First-principles data

Calculations on the V_Ga–Si_Ga center in gallium(III) phosphide (charge +1, spin 3/2, about Cs symmetry, nucleus: P with 4 Ga at 2.36 to 2.37 Å, 6.7 Å from the atom with the most spin, mean of 2 alike) with HSE06 (remark: the ground state is unsure; the isotropic part lacks core polarization) yield an isotropic ³¹P hyperfine coupling constant of 13.2 MHz and an axial hyperfine parameter b of phosphorus-31 (with A∥ = a + 2b) of 6.21 MHz.